optB86b-vdW run on α-In2Se3 bilayer whose upper layer (4-fold side up) shifts laterally from BaCcB to CbAaC over an AbBcA lower layer (4-fold side down), anion sites in capitals, lowest plane first, at a biaxial strain of -1% (remark: not checked against measurements; a layer's own planes slip at some shifts, so it may keep its form only by symmetry) finished: lattice parameter fixed to that of the isolated monolayer at the same strain = 4.007 Å, Δ(V_vac,top − V_vac,bottom) = -58.7 mV, reversible 2D polarisation P⊥ (half the absolute change in perpendicular dipole moment per unit area) = 0.260 pC/m
ωB97X-D3(BJ) run on gaseous RhF3, name: rhodium trifluoride finished: energy of zero-point vibrations = 0.154 eV
r2SCAN+rVV10//rev-vdW-DF2 run on SiH on the Si-terminated (10-12) surface of NbSi2 (remark: the same calculation in rev-vdW-DF2 missed its lab check) finished: formation energy relative to SiH4(g) and H2(g) = -0.78 eV
transition-state theory on r2SCAN+rVV10 run on a-HfO2 with a surface OH coverage of 6.7 per nm², reaction O-H* + HfI4 → O-HfI3* + HI, lateral cell area 1.19 nm², under 10 Pa of gas (remark: not checked against measurements; one patch of a glass that a learned potential made; with estimated vibrations) finished: Arrhenius-form activation energy for release of the gaseous product from the surface at 250 °C = 0.52 eV, log10 of the pre-exponential of the product desorption step in s⁻¹ at 250 °C = 15.5, log10 of the first-order rate constant for desorption of the gaseous product in s⁻¹ at 250 °C = 10.5
scalar-relativistic MP2 run on pair of neutral Fe and Ta atoms in vacuum, state: lowest found, energy reference: free atoms (remark: not checked against measurements) finished: interaction energy at a separation of 0.35 Å = 6892.5 eV, interaction energy at a separation of 0.4 Å = 4654.7 eV, interaction energy at a separation of 0.8 Å = 368.0 eV, interaction energy at a separation of 0.9 Å = 205.9 eV
r²SCAN run on Al,Ti-codoped polar orthorhombic (Pca2_1) Hf0.5Zr0.5O2 with Al on 12.5% and Ti on 6.25% of the cation sites and compensating vacancies on 3.12% of the O sites, stress-free, one Hf13Zr13Al4Ti2O62 SQS, monodomain, 1 = long axis, 3 = polarization direction with fluorite as the nonpolar reference (remark: not checked against measurements; the polar phase is strongly distorted; a more distorted form of the stress-free polar phase is lower) finished: stiffness matrix element C44 = 73 GPa, stiffness matrix element C55 = 34 GPa, stiffness matrix element C66 = 82 GPa
RPBE//rev-vdW-DF2 run on SiH2Cl2(a) → SiHCl2(a) + H(a) on the W(110) facet (remark: not checked against measurements) finished: ΔEr (each adsorbed species calculated separately) = -0.24 eV
HSE06-D3(BJ)//r2SCAN+rVV10 run on amorphous Al2O3 with 7.2 OH per nm², reaction SiCl4 → SiCl3* + Cl*, 1.11 nm² cell (remark: r2SCAN+rVV10 missed its lab check on barriers; a higher saddle may lie on the way; includes a surface proton's move; one patch of a glass that a learned potential made; other bonds change too; the slab has a lower form) finished: barrier height measured from the adsorbed state = 0.23 eV
r²SCAN run on beta-Ga2O3 [C2/m], Se on O's site, charge 0, on the O site with 3 Ga at 1.84 to 1.94 Å finished: Bader effective charge of an individual Ga atom at a distance of 2.3 Å from the defect center = 1.73 e, avg. Bader charge (2 Ga sites, 2.4 Å from defect center) = 1.86 e, avg. Bader charge (2 O sites, 2.8 Å from defect center) = -1.30 e, avg. Bader charge (3 O sites, 2.9 Å from defect center) = -1.31 e, avg. Bader charge (2 Ga sites, 2.9 Å from defect center) = 1.90 e, Bader effective charge of an individual O atom at a distance of 3.1 Å from the defect center = -1.30 e
ωB97M-V/SMD//B3LYP-D4 with 12 explicit outer waters run on half-reaction [Pt(OH)3(H2O)3]⁺(aq) + 2 e⁻ → [Pt(OH)3(H2O)]⁻(aq) + 2 H2O (remark: the method's mean absolute error on like measurements is 0.19 V) finished: E°_red (vs. SHE) = 0.55 V
r²SCAN run on a-InGaZnO (In:Ga:Zn = 2:1:2), O atom (bonded to 3 In; to 3 In and 1 Ga without the defect; 2.86 Å from the defect) at an O vacancy (charge +2; the missing O was bonded to 2 In and 2 Zn; nearest metals In at 2.4 Å, Zn at 2.7 Å, In at 2.8 Å, Zn at 3.2 Å and In at 3.6 Å) (remark: not checked against measurements; a learned potential made the glass; includes a lasting rearrangement of the glass; without the cell's charged background, about 0.2 eV higher per unit of positive charge; with the core hole its sign may differ) finished: ΔEB(O 1s, initial state) with respect to the pristine-film O average = -0.20 eV, change in the atom's initial-state O 1s binding energy on introducing the defect = -0.27 eV
optB88-vdW on rev-vdW-DF2 geometries run on bare wurtzite ZnO(10-10), ordered monolayer of the thiol C18H38S (R-SH → RS* + H*, R = octadecyl, H* on a surface anion), surface density 2.98 molecules per nm², 1 in each cell (remark: not checked against measurements) finished: reaction energy per molecule relative to the uncoated surface and gas-phase molecules (negative = favorable) = -4.00 eV
HSE06 on r2SCAN geometries run on amorphous In-Ga-Zn oxide (In:Ga:Zn = 1:3:6), O atom (bonded to 2 Ga and 1 Zn at 1.82 to 2.02 Å), defect-free, quenched sample 1 (remark: such values missed their lab check; a learned potential made the glass) finished: ¹⁷O quadrupolar coupling constant C_Q = 5.06 MHz
CCSD(T)//ωB97X-D3(BJ) run on fragmentation of gaseous Mo(NH2) into Mo⁻ and NH2 upon electron attachment (remark: not checked against measurements; a structure keeps a stray imaginary mode) finished: minimum energy thermochemically required for the reaction at 0 K = 1.99 eV
rev-vdW-DF2//r2SCAN+rVV10 run on Si(001)-(2×1) with SB steps having rebonded edges and H passivation away from the reaction site, reaction Si3H8(g) → SiH(SiH3)2* + H* (dissociative adsorption) at the two atoms of the upper terrace's last dimer (bare Si and bare Si), periodic surface cell, 4.73 nm² (remark: not checked against measurements) finished: ΔE_ads before reaction (negative if bound) = -0.52 eV, product energy referenced to the separated reactants = -2.35 eV
r2SCAN+rVV10 run on r-TiO2 (rutile phase), (001) thin film commensurately strained to RhO2, film space group P42/mnm (remark: not checked against measurements) finished: normalised weight w_O at the valence band edge = 1, proportion of the conduction band edge derived from titanium states = 0.97
ωB97M-V//ωB97X-D3(BJ) run on dissociation of InCl(AsH3)⁻ into In(AsH3)⁻ and Cl in the gas phase (remark: not checked against measurements) finished: E_diss at 0 K = 4.64 eV
optB88-vdW//r2SCAN+rVV10 run on amorphous MoO3 with 4.1 OH/nm² (model of the native oxide on Mo), reaction RuO4 → RuO4 (which only trades O with the surface, and is left with no bond to it), simulation cell cross-section 1.46 nm² (remark: not checked against measurements; a product has no bond to the surface, and might desorb; one patch of a glass that a learned potential made) finished: ΔE, separated reactants → adsorbed products = -0.54 eV
a collision-limit estimate on ωB97M-V//PBE0-D3(BJ) run on gas-phase reaction TaMe → Ta + Me (remark: not checked against measurements; spin-orbit coupling is treated only roughly) finished: log10 of the upper-bound first-order rate constant (s⁻¹) in the high-pressure limit at 200 °C = -7.6, log10 of the upper-bound first-order rate constant (s⁻¹) in the high-pressure limit at 300 °C = -3.6, log10 of the upper-bound first-order rate constant (s⁻¹) in the high-pressure limit at 400 °C = -0.8
r²SCAN run on S substituting for Si at the (103)[010] symmetric tilt grain boundary in C11b WSi2, most stable site, one solute atom per 1.00 nm² finished: nearest W neighbour distance from the S solute = 2.49 Å, nearest Si neighbour distance from the S solute = 2.54 Å, atoms-in-molecules (AIM) charge of the S solute atom = -0.91 e, Voronoi polyhedral volume of the S solute atom = 13.8 Å^3
r2SCAN-D4//ωB97X-D3(BJ) run on gas-phase ion-pair formation e⁻ + SiEt → Si⁻ + C2H5⁺ + e⁻ (remark: not checked against measurements) finished: minimum energy thermochemically required for the reaction at 0 K = 9.38 eV
RPBE//rev-vdW-DF2 run on surface reaction CHC(ads) + O(ads) → C2(ads) + OH(ads) on Ni(111) finished: reaction barrier referenced to the separately adsorbed reactants = 1.61 eV
RPBE//rev-vdW-DF2 run on Ta(CH3CH(CH2)CH3)Cl4 adsorbed on the Al-terminated Al3Ta(110) surface (remark: the same calculation in rev-vdW-DF2 missed its lab check) finished: energy of formation from Ta(s), CH4(g), HCl(g) and H2(g) = -0.17 eV
transition-state theory on ωB97M-V//r2SCAN+rVV10 run on H-terminated Ge(001)-(2×1) except at the reaction site, reaction Si2H5* → SiH* + SiH4(g) (elimination from an adsorbed fragment; the group's SiH3 leaves with one of its own H atoms) at the two atoms of one dimer (Ge-Si2H5 and Ge-H), periodic surface cell, 2.56 nm² (remark: not checked against measurements; the products lie above the transition state) finished: log10(k/s⁻¹) from the start of the reaction path at 300 °C = -2.0, log10(k/s⁻¹) from the start of the reaction path at 400 °C = 0.3, log10(k/s⁻¹) from the start of the reaction path at 500 °C = 2.0
r2SCAN+rVV10 + SOC run on interstitial molybdenum within the layer of free-standing single-layer 2H-WSe2 (remark: such values missed their lab check) finished: charge-state transition level (+1/+2) referenced to the VBM = -0.61 eV, charge-state transition level (+1/+2) under the CBM = 2.03 eV, (+2/+1) charge transition level relative to the vacuum level = -5.70 eV
HSE run on interstitial hydrogen near the interface between amorphous HfO2 and the underlying amorphous SiO2, z = 0.5 Å into a-SiO2 (z = 0 at interface 2), nearest bonded atoms 1 O at q = +1 and 1 Si at q = -1 (remark: one site in one model; one charge is only metastable; the H stays a proton, with its electrons on the stack's own atoms; this method missed its lab check) finished: ε(+1/0) − E_VBM, a-HfO2 = 5.59 eV, thermodynamic transition level (+1/0), energy below the conduction band minimum of amorphous HfO2 = -0.03 eV, ε(+1/0) − E_VBM, a-SiO2 = 6.06 eV, thermodynamic transition level (+1/0), energy below the conduction band minimum of amorphous SiO2 = 1.41 eV
LAK on r2SCAN geometries run on a-InGaZnO (In:Ga:Zn = 1:1:4), Zn atom (bonded to 4 O; 2.47 Å from the defect) at an O vacancy (charge 0; the missing O was bonded to 1 In and 3 Zn; nearest metals Zn at 1.5 Å, Zn at 1.7 Å, In at 1.9 Å, Zn at 2.5 Å and Zn at 3.6 Å) (remark: such values missed their lab check; a learned potential made the glass) finished: ⁶⁷Zn C_Q = 28.6 MHz
r²SCAN run on CuAu-I ordered In0.5Ga0.5As, interstitial titanium (Ti(i)), atomically ordered alloy, minimum-energy site along the migration pathway (remark: a rival form or path lies close; not checked against measurements) finished: trace of the relaxation volume tensor for q = +2, EF at the VBM = 16.0 Å^3, ΔV_rel (q = +2, EF = EC) = 46.8 Å^3
CCSD(T)//ωB97X-D3(BJ) run on gaseous AlCl2, name: aluminium dichloride finished: IE_ad = 7.82 eV
r2SCAN+rVV10 run on methylated silica glass (SiCOH) with three Si atoms per methyl group (simulation cell Si30C10O55H30), reaction Si-CH3 + H2O → Si-OH + CH4 of one molecule with one Si-CH3 bond, at one 1.83 Å bond picked for a low product, with the attacked Si bonded to 3 O and 1 C, and the leaving C to 3 H and 1 Si at angles of 109°, 112° and 113° to the bond, with the molecule beside it, before it reacts (remark: the glass is a bond-switching model) finished: Si–C distance (attacked atom to leaving atom) = 1.86 Å, Si–O distance (attacked atom to the molecule's O) = 2.42 Å, O(molecule)–H(transferred) distance = 0.97 Å, separation between the departing carbon and the hydrogen being transferred = 2.86 Å
r2SCAN+rVV10 run on anatase TiO2 with 1 Ti replaced by Zr in a supercell of 8 formula units, (101) film at +2% biaxial strain, space group P1, the ideal anatase cell's axes (remark: not checked against measurements; includes local shifts around the defects) finished: mean Ti polar displacement along the a axis = 0.005 Å, average polar displacement of Ti along b = 0.011 Å, average Ti polar off-centering along c = 0.003 Å
ωB97M-V/C-PCM//B3LYP-D4 run on H3PO4-assisted hydrolysis of the Si–Ge bond in the SiGe cluster model Si(GeH3)(OH)2-GeH3 in aqueous solution, associative attack at 1 molar etchant, with 3 more water molecules included explicitly (remark: this method missed its lab check; ωB97M-V's barriers for Ge and SiGe are far above those from measured etch rates) finished: Gibbs free energy of activation ΔG‡ at 25 °C for the greatest climb from the reactants or any previously reached minimum = 81.9 kJ mol⁻¹, log10(k_Eyring/s⁻¹) per bond at 25 °C with 1 mol/L etchant = -1.6